{"compound": "Ni2BeSi2", "space_group": "P-3m1", "method": "phonons alone in PBEsol, at 300 K", "electronic mean free path ℓ at T = 300 K [nm]": 20.1}
{"compound": "Ca4Rh3H12", "space_group": "Im-3m", "method": "phonons alone in PBEsol, at 300 K", "electronic mean free path ℓ at T = 300 K [nm]": 49.4}